| compound | symmetry | system | functional | result | experiment |
|---|---|---|---|---|---|
| Zn₂SnSiAs₄ | I-4 | - | PET-MAD-S 1.6 (machine-learned potential) | average κL at 300 K 16.51 W/m·K; lattice thermal conductivity perpendicular to the c axis at 300 K 16.88 W/m·K; c-axis lattice thermal conductivity at 300 K 15.79 W/m·K; orientation-averaged phonon thermal conductivity at 300 K for isotopically pure material 17.13 W/m·K | - |
| Re3Ru5 | P-6m2 | - | DFT-PBEsol | density of electronic states g(E) within roughly 0.2 eV on either side of the Fermi level 0.724 states/eV per atom; isotropic shear modulus μ (Hill approximation) 216.1 GPa; aggregate Young's modulus Y (VRH) 541.7 GPa; elastic constant C11 644.5 GPa; elastic constant C12 241.7 GPa; elastic constant C13 201.4 GPa | - |
| PdPtGe2 | Pmn21 | - | DFT (r2SCAN) | density ρ 11.39 g cm⁻³; mean NN distance 2.486 Å; cell parameter a 3.655 Å; lattice parameter b 5.756 Å; unit-cell parameter c 6.191 Å; mean bond length at the Pt site for 10-fold coordination 2.743 Å | - |
| V3Zn6Al2Ga | C2/m | -1.5% biaxial strain in the (001) plane | optB86b-vdW | density of electronic states g(E) within roughly 0.4 eV on either side of the Fermi level 0.386 states/eV per atom | - |
| Nowotny–Juza LiZnP | - | at 12 GPa | DFT-PBEsol | computed VBM–CBM gap 0.9 eV | LiZnP (half-Heusler, F-43m) at ambient pressure: band gap = 2.04 eV |
| LaSrPdAg | Amm2 | - | DFT-PBEsol | density of electronic states g(E) within roughly 0.2 eV on either side of the Fermi level 0.787 states/eV per atom; Fermi velocity averaged over the Fermi surface 4.152 10⁵ m/s; isotropic shear modulus μ (Hill approximation) 18.37 GPa; aggregate Young's modulus Y (VRH) 47.82 GPa; free-carrier plasma energy averaged over all directions 3.903 eV; direction-averaged resistivity scaling figure of merit (ρ0λ) 14.70 10⁻¹⁶ Ω m² | - |
| Zn₅Se₄Te | R3m | - | DFT (r2SCAN) | electron band mass 0.12 mₑ | - |
| InSbS | P2₁/m | - | AM05 | computed smallest direct gap 1.177 eV | - |